HfSeS$_2$ (P$\bar{1}$, No. 2) | HSE06+D3 | calculated smallest direct band-gap energy E$_g$,dir 1.45 eV | calculated band gap in the presence of spin-orbit coupling 1.27 eV | density 6.55 g/cm³ | signed distance to the hull of all other phases (positive above) 3 meV atom⁻¹